Simulation summary

A thin film exposing the (100) face of IrW (roughly 11 Å in thickness, outermost Ir sites occupied by Rh) was studied in DFT-PBEsol, where its mean NN distance equals 2.651 Å, its separation of the outermost nuclei along the surface normal equals 8.797 Å and its shortest interatomic distance between a substituted site and the remainder of the film equals 2.652 Å. Within DFT-PBE, the (001) face of orthorhombic perovskite lanthanum indium oxide (8.7 Å thick film) is found to have an IP of 5.5 eV. Within DFT-PBEsol, a thin film exposing the (100) face of titanium(II) selenide (TiSe) (roughly 10 Å in thickness, outermost Se sites occupied by S) is found to have a mean NN distance of 2.429 Å, a separation of the outermost nuclei along the surface normal of 9.445 Å and a shortest interatomic distance between a substituted site and the remainder of the film of 2.322 Å. Si substituting for Ga (site 4 of 4) in Ga4Te2SeS (P3m1) (1 in 16) was studied in SevenNet-l3i5+D3(BJ) (machine-learned potential), where its energy of substitution equals 0.5 eV. Within optB88-vdW, a nanosheet of rhombohedral diantimony triselenide (R-3m) (2-layer slab) (remark: doubtful: it includes the strain energy of another functional's geometry) is found to have a cleavage energy of 0.4 J/m2. The (010) face of ordered Zr0.5Hf0.5O2 (Pmmn) (5.3 Å thick film) was studied in DFT (LDA), where its electron affinity equals 2.4 eV. Within DFT-PBEsol, AlInCTe (R3m) is found to have a m_h* (harmonic average over directions) of 0.181 m₀, a modulus of rigidity (Hill average) of 29.17 GPa, an E_VRH of 75.48 GPa, an elastic stiffness c11 of 139.6 GPa and an elastic stiffness c12 of 45.89 GPa. A neutral Cl-site vacancy (V(Cl)) (next to 3 Cd) in a sheet of HgCd2Cl6 (calculated in a cell of 27 atoms) was studied in DFT-PBE (remark: doubtful), where its WF equals 5.1 eV. TiPbCaSrO6 (I-4) was studied in LDA+U, where its electron effective mass m* equals 0.41 m₀. The (11-20) surface of GaBAs2 (R3m) (5.5 Å film) was studied in DFT-PBEsol, where its mean NN distance equals 2.154 Å, its film thickness measured between the outermost atomic centers equals 4.490 Å and its min. internuclear distance equals 2.044 Å. Within DFT-PBE, Li2GeSe3 (Cc) is found to have a volume of 24 Å^3/atom. ordered HgS0.8Se0.2 (I-4m2) was studied in Stillinger-Weber (force field), where its volume equals 26 Å^3/atom. SnSi2Ge3 (P3m1) was studied in PET-OMAD-S (machine-learned potential), where its bulk modulus B_0 equals 64 GPa. The (100) face of ordered Ga0.6Al0.4Sb (Imm2) (4.3 Å thick film) was studied in DFT-PBE, where its electron affinity equals 3.5 eV. AlGa3In2P6 (C2) was studied in PBE+D3, where its electron effective mass m* equals 0.10 m₀. Within DFT (LDA), Ni3PdGeSi (P2_1/m) is found to have a formation enthalpy of -0.5 eV atom⁻¹. The (10-10) face of delafossite copper indium oxide (3.8 Å thick film) was studied in PET-OMAD-S+D3(BJ) (machine-learned potential), where its γ_surf equals 1.4 J/m2. Within PBE+D3(BJ), rock-salt SrS (Fm-3m) is found to have a calculated band-gap energy of 2.9 eV. Measurements on it find a band gap of 4.3 eV (face-centred cubic). Within revPBE, the (100) surface of CoPtGe2 (Pmn21) (3.6 Å film) is found to have a WF of 4.6 eV. Within PBE+D3(BJ), a nanosheet of 4H-stannic sulfide (1 monolayer) is found to have a cleavage energy of 0.3 J/m2. The (11-20) face of Ge2SiC (R3m) (8.8 Å thick film) was studied in rSCAN (remark: doubtful: it includes the strain energy of another functional's geometry), where its γ_surf equals 1.0 J/m2. Within LAK, the (100) face of rutile-type silicon(IV) oxide (10.5 Å thick film) is found to have an IP of 9.1 eV. Measurements on SiO2 (amorphous) find an ionisation energy of 9.4 eV. Within hybrid DFT (HSE06), H substituting for F (H(F)) (next to 2 Hf and 1 Ti) in TiHfN2F2 (Pm) (1-in-8 replacement) is found to have a calculated widest gap in the density of states around E_F of 3.095 eV and a calculated ε(lowest unoccupied) − ε(highest occupied) of 3.095 eV. Within DFT-PBE, the (11-20) face of ordered Cd0.5Zn0.5S (R3m) (6.0 Å thick film) is found to have a mean NN distance of 2.356 Å, a film thickness measured between the outermost atomic centers of 4.457 Å and a min. internuclear distance of 2.277 Å.